## single Cl$_2$ molecule on freestanding graphene with a pore formed by removing one six-carbon ring and substituting O for the 6 edge atoms
HSE06-D3(BJ) on r²SCAN+rVV10 geometries results
remark: r2SCAN+rVV10 missed its lab check on the few such cases measured; partly strain, at r2SCAN+rVV10's lattice constant
energy relative to the free gas (at the transition state for passing through): 0.43 eV
barrier to pass through the sheet from its physisorption well: 0.68 eV
barrier from its well within the opening to the highest point of its way through: 0.214 eV

## one CO2 molecule on free-standing monolayer h-BN with a four-atom hole (one N and its three neighbours) whose 6 rim atoms are replaced by O
rev-vdW-DF2 on r²SCAN+rVV10 geometries results
remark: r2SCAN+rVV10 missed its lab check on the few such cases measured; partly strain, at r2SCAN+rVV10's lattice constant
energy relative to the free gas (at the transition state for passing through): 0.48 eV
barrier to pass through the sheet from its physisorption well: 0.69 eV
barrier from its well within the opening to the highest point of its way through: 0.32 eV